monoclinic NdY3S6 (100) surface in P21/m, d_slab = 10.3 Å
functional: PBEsol+SOC
largest local magnetic moment (spin contribution): 2.865 μ_B
max. abs. orbital moment on a single atom: 1.783 μ_B

Rb2PdSe2 in Immm, neutral Se interstitial, 35-atom cell, from the pure elements
functional: DFT-PBEsol
formation energy: 0.70 eV

tetragonal ScZr2Zn5 (100) surface in I4/mmm, d_slab = 8.9 Å
functional: DFT (LDA)
DOS within ~0.2 eV of EF: 0.773 states/eV per atom

NbWO4 in I41md, (110) surface, 7.3 Å film
functional: PBEsol+DMFT
largest persistent d-electron local moment in the paramagnet: 0.044 μ_B
maximum instantaneous local moment of a d shell: 1.454 μ_B
ratio of the quasiparticle effective mass to the band mass: 1.018

Zr3IrN in Cmcm, neutral Zr vacancy (15-fold site), 30-atom cell, from the pure elements
functional: hybrid DFT (HSE06)
remark: doubtful: it includes the strain energy of another functional's geometry
formation energy: 4.41 eV

rhombohedral Ti2Pt3Cu3 in R32, Zn_Pt, sublattice concentration 1/12
functional: vdW-DF2
remark: doubtful: it includes the strain energy of another functional's geometry
substitution energy: 1.00 eV

monoclinic ordered In0.8Al0.1Ga0.1P0.4Sb0.6 in C2
functional: DFT (r2SCAN)
crystallographic density Dx: 5.189 g/cc
mean nearest-neighbor separation: 2.660 angstrom
lattice parameter along the a axis: 6.212 angstrom
lattice parameter b: 31.01 angstrom
lattice constant c: 6.213 angstrom
β (conventional cell): 90.28 deg

monoclinic Cs2AuCdO (010) surface in P21/m, d_slab = 9.7 Å
functional: HSEsol
remark: doubtful: this k-mesh is coarse for a metal
EA: 1.85 eV

HfRuGa5 in P4/mmm, W substituting for Hf, 1 in 4
functional: r2SCAN+SOC
DOS within ~0.4 eV of EF: 0.354 states/eV per atom

Sr2Cu7AgAs4 in Pm, middle pair
functional: hybrid DFT (HSE06)
remark: doubtful: it includes the strain energy of another functional's geometry
E(pair) − E(isolated defects): -0.052 eV

orthorhombic BaCa2MgSe4 in Cmcm
functional: hybrid DFT (HSE06)
remark: doubtful: it includes the strain energy of another functional's geometry
ΔEf: -1.99 eV/atom

Sr2PdIn2 in C2/m, (010) surface, 8.8 Å film
functional: r2SCAN+SOC
remark: doubtful: it includes the strain energy of another functional's geometry
γ_surf: 0.73 J/m2